With PBE, we obtain for Al7InGa2P10 (No. 6) (remark: doubtful) a CBM effective mass of 0.35 m_0.
With PBE, we obtain for InScAlN3 (Cm) a CBM effective mass of 0.23 m_0.
Calculations on Cs3RbO2 (R-3m) with LDA yield a CBM effective mass of 0.34 m_0.
With PBEsol, we obtain for SrZrO2 (No. 160) (remark: doubtful: the gap is so narrow that the bands may be inverted) a CBM effective mass of 1.10 m_0.
Calculations on BaPbMoWO8 (No. 82) with r2SCAN yield a CBM effective mass of 2.01 m_0.
With LDA, we obtain for a nanosheet of BiSb5Se3Te6 (No. 8) (1-layer) a CBM effective mass of 0.10 m_0.
Calculations on GaSc3B2N6 (Cm) with PBEsol (remark: doubtful) yield a CBM effective mass of 0.83 m_0.
Calculations on CsRb3As4O8 (No. 6) with PBEsol (remark: doubtful) yield a CBM effective mass of 2.57 m_0.
With optB88-vdW, we obtain for Mg2GeSnN4 (No. 7) a CBM effective mass of 0.19 m_0.
Calculations on Cd2MgZnTe4 (No. 111) with r2SCAN yield a CBM effective mass of 0.13 m_0.
Calculations on a sheet of PtS2 (P-3m1) (1 layer) with LDA (VWN) yield a CBM effective mass of 0.37 m_0.
With GLLB-SC, we obtain for a nanosheet of SnGeSe2 (No. 11) (2-layer-thick film) a CBM effective mass of 0.21 m_0.